r2SCAN+SOC predicts that tetragonal Hf8Rh2AgAu [I4/mmm, no. 139] (ε_biax = -1% in the (110) plane) has a density of states within about 0.4 eV of the Fermi level of 0.570 states/eV per atom. r2SCAN+SOC predicts that tetragonal Y6Zn3HgIn2 [I4mm, no. 107] has a density of states within about 0.4 eV of the Fermi level of 0.654 states/eV per atom and an energy of mixing from Y3Zn2In and Y3Hg2In in the P4/mmm structure of 3.510 meV/atom. DFT (r2SCAN) gives orthorhombic BaCd2CuO4 [Amm2, no. 38] a density of states within about 0.4 eV of the Fermi level of 0.267 states/eV per atom and a highest zone-centre vibration of the computed cell of 608.0 cm⁻¹. OFR2 predicts that tetragonal Ba6InGaO10 [I-42m, no. 121] (ε_biax = +1.5% in the (001) plane) has a density of states within about 0.4 eV of the Fermi level of 1.121 states/eV per atom. hybrid DFT (HSE06) predicts that tetragonal PtNiRu2 [P4/mmm, no. 123] has a density of states within about 0.4 eV of the Fermi level of 0.998 states/eV per atom and a highest zone-centre vibration of the computed cell of 244.7 cm⁻¹. DFT (PBEsol) gives Zr8Pt2AgAu [I4/mmm] (-2.4% biaxial strain in the (100) plane, other dimensions held) a density of states within about 0.4 eV of the Fermi level of 0.632 states/eV per atom, an energy relative to the unstrained cell of 22.52 meV/atom and a mean in-plane stress, positive in tension of -7.931 GPa. optB86b-vdW gives tetragonal CdMgSn [P4/nmm, no. 129] a density of states within about 0.4 eV of the Fermi level of 0.381 states/eV per atom. DFT (r2SCAN) predicts that Sn5GeSi3C3 [Cm] has a density of states within about 0.4 eV of the Fermi level of 0.089 states/eV per atom, a highest zone-centre vibration of the computed cell of 575.8 cm⁻¹ and an energy of mixing from Ge2SiC and Sn2SiC in the R3m structure of -44.48 meV/atom. WC predicts that tetragonal BaSrCuO2Se [I4/mmm, no. 139] (ε_biax = +0.5% in the (001) plane) has a density of states within about 0.4 eV of the Fermi level of 0.363 states/eV per atom. optB88-vdW predicts that monoclinic VAu5 [P2/m, no. 10] (under biaxial strain of +1.5% in the (001) plane, other dimensions fixed) has a density of states within about 0.4 eV of the Fermi level of 0.655 states/eV per atom and a largest spin moment on one atom of 2.693 μB. optPBE-vdW predicts that monoclinic Sn4S6TeSe [Cm, no. 8] has a density of states within about 0.4 eV of the Fermi level of 0.141 states/eV per atom. hybrid DFT (HSE06) predicts that hexagonal Ta2NbSn3Se6 [P-62m, no. 189] (remark: doubtful: the k-mesh, or the interpolation on it, may be too coarse) has a density of states within about 0.4 eV of the Fermi level of 0.344 states/eV per atom and an energy of mixing from TaSnSe2 and NbSnSe2 in the P-6m2 structure of -1.187 meV/atom.